| Crystal | Symmetry | System | Theory | Remark | Result |
|---|---|---|---|---|---|
| amorphous WO3 | - | reaction W-O + H2S → W-SH + H-O of one molecule with one W-O bond, at one 1.93 Å bond picked as typical, with the attacked W bonded to 6 O, and the leaving O to 2 W at an angle of 109° to the bond | r²SCAN on r²SCAN+rVV10 geometries | not checked against measurements; a learned potential made the glass; its cells are open ones, with large voids; the search is unsure in glasses with a metal | energy of the molecule beside the bond before it reacts (relative to the free gas and the empty glass) -0.25 eV |
| bixbyite In2O3 | Ia-3 | Si on In's site next to a vacancy of In, charge -2, C1 symmetry, local vibrational mode: the 2nd highest of 4 | r2SCAN meta-GGA | its lab check passed, but had no case like this | harmonic wavenumber 856 cm-1; harmonic wavenumber (³⁰Si in place of ²⁸Si at the defect's Si) 852 cm-1 |